[GLLB-SC] Li2MgSiS4 [I-4], +1% isotropic strain within the (001) plane: calculated Eg^dir = 6.205 eV
[HSEsol] Nb9AsO25 [P4/n], uniaxial [110] strain of -3%: calculated Eg^dir = 3.818 eV
[ωB97X] BaCaPb [Pnma]: calculated Eg^dir = 3.896 eV
[BEEF-vdW] NaHgPS4 [I-4]: calculated Eg^dir = 2.338 eV
[LDA] TiCl2 [Fmm2], +1% biaxial strain in the (010) plane: calculated Eg^dir = 0.995 eV
[evGW0@r²SCAN] C6Br4O6Ru2 [C2/m]: calculated Eg^dir = 5.282 eV
[HSE06+D3] ZrSn2S2Se4 [Cm], under an applied pressure of 1 GPa: calculated Eg^dir = 1.480 eV
[rev-vdW-DF2] CSe2 [Pnma], at 8 GPa: calculated Eg^dir = 0.869 eV
[LDA] Cr2S3Se [P3m1], (0001) in-plane biaxial strain of +1%, no out-of-plane cell relaxation (remark: doubtful: the gap is so narrow that the bands may be crossed or inverted): calculated Eg^dir = 0.508 eV
[DSH] C4H8N3O4As [P1], under an applied pressure of 2 GPa: calculated Eg^dir = 6.232 eV
[evGW0@r²SCAN] BTe3O3F15 [P63/m], -3% isotropic strain within the (0001) plane: calculated Eg^dir = 9.675 eV
[GW (G0W0 from HSE06)] HfTeSe4 [C2/m]: calculated Eg^dir = 1.147 eV
[rev-vdW-DF2] Sn2H2Cl4 [P21/c], under an applied pressure of 1 GPa: calculated Eg^dir = 3.123 eV
[HSE06] In3Al2P2N2As [Pm], +3% [001] uniaxial strain, lateral dimensions fixed (remark: doubtful: the k-points may have missed a band edge, or a crossing of bands): calculated Eg^dir = 0.169 eV
[MVS] GaSbO4 [C2/m]: calculated Eg^dir = 2.829 eV
[r²SCAN] CsNaOsO4 [I-4], uniaxial [001] strain of -1%: calculated Eg^dir = 1.442 eV